Simulation summary

[r2SCAN+rVV10] GaK3Te3 (010) surface (P21/c, no. 14), terminated by KTe over KTe and K: surface energy = 0.26 J/m²
[r²SCAN] Hf4CN3 (210) surface (Pm-3m, no. 221), terminated by Hf2N2 over Hf2CN and, on the other side, terminated by Hf2CN over Hf2N2: mean surface energy = 2.53 J/m², mean tensile surface stress averaged over directions = 2.3 N/m